Calculations on tetragonal GePt$_{4}$Si (P4/mmm, no. 123) with DFT (PBEsol) yield a density of states N(E) averaged over approximately E$_{F}$ ± 0.4 eV of 0.268 states/eV per atom.
With r2SCAN+SOC, we obtain for $\mathrm{v_{N}}^{×}$ in cubic CHfN$_{3}$Ti$_{3}$ (Pm-3m, no. 221) (32-atom supercell) a density of states N(E) averaged over approximately E$_{F}$ ± 0.4 eV of 0.366 states/eV per atom.